{"compound": "CdHf2C", "space_group": "Cmcm", "method": "r²SCAN", "V/N [Å3/atom]": 17}
{"compound": "ZnBaNaSb", "space_group": "F-43m", "method": "PET-OMat-S+D3(BJ) (machine-learned potential)", "remark": "without LO-TO splitting", "maximum zone-center phonon frequency (no LO-TO splitting) [1/cm]": 128}
{"compound": "Pd5Ni7Ti2Sc2", "space_group": "I-42m", "method": "GGA-PBEsol", "V/N [Å3/atom]": 13}
{"compound": "Pd6CuCr", "space_group": "P4/mmm", "method": "GGA-PBEsol", "remark": "not the ground state", "calculated density [g/cm3]": 11.21, "average nearest-neighbor distance ⟨dNN⟩ [Å]": 2.698, "a-axis lattice constant [Å]": 5.417, "c [Å]": 3.806, "avg. NN distance at the Cu site (12 neighbors) [Å]": 2.706}
{"compound": "RuO4", "space_group": "C2/c", "system": "+1% biaxial strain in the (001) plane", "method": "rev-vdW-DF2", "theoretical band-gap energy [eV]": 2.3}
{"compound": "Y2La2O4I3Br", "space_group": "I4mm", "method": "OFR2", "CBM effective mass [m_0]": 0.91}
{"compound": "Sn3HfS7Se", "space_group": "R3m", "method": "TASK", "CBM effective mass [m_0]": 0.43}
{"compound": "Ca2YFe3O8", "space_group": "P4/mmm", "method": "GAM", "remark": "doubtful: it includes the strain energy of another functional's geometry", "E_f [eV/atom]": -1.8}
{"compound": "CaRh3Ge2", "space_group": "P6/mmm", "method": "WC", "theoretical band-gap energy [eV]": 0.0}
{"compound": "AgAu8", "space_group": "I4/mmm", "method": "EAM (force field)", "remark": "without LO-TO splitting", "maximum zone-center phonon frequency (no LO-TO splitting) [1/cm]": 135}
{"compound": "silver (Ag)", "system": "-0.75% (110) biaxial strain", "method": "MS-B86bl", "D(E) averaged from about 0.2 eV below to about 0.2 eV above EF [states/eV per atom]": 0.262, "average Fermi velocity [10⁵ m/s]": 14.34, "E(ε) − E(0) [meV per atom]": 0.786, "mean in-plane stress (negative in compression) [GPa]": -1.196}
{"compound": "NiPd2Fe", "space_group": "P4/mmm", "method": "GGA-PBEsol", "V/N [Å3/atom]": 13}